First-principles data

aqueous cleavage of the Ge-H bond of GeH(GeH3)2-H (a cluster model of germanium) by two HF, explicit solvation by 3 extra waters, 1 molar etchant in preassociated form, direct channel, not via an adduct / ωB97M-V/SMD//B3LYP-D4 (remark: this method missed its lab check) / ΔG of the reactant complex vs. separated reactants (25 °C) 30.1 kJ mol⁻¹ / Gibbs free energy of activation for Ge–F bond formation, Ge–H bond cleavage and 4 H transfers at 25 °C relative to the separated reactants 139.1 kJ mol⁻¹ / Gibbs free energy of the product complex relative to the separated reactants at 25 °C 19.6 kJ mol⁻¹